Calculated properties

According to RPBE//r2SCAN+rVV10, a neutral Sb atom on As's site in clean InAs(111)B-(2×2) surface (A = 1.92 nm² per surface cell) (remark: r2SCAN+rVV10 missed its lab check) has an E_seg, L5 → adatom position (negative if favorable) of -0.46 eV, an energy change on moving the solute from the fifth atomic layer to a top-layer site that carries an adatom (negative if favourable) of -0.09 eV, a segregation energy from the fifth atomic layer to a threefold site in the top atomic layer (negative if favorable) of -0.19 eV and a segregation energy from the fifth to the third atomic layer (negative if favorable) of -0.03 eV.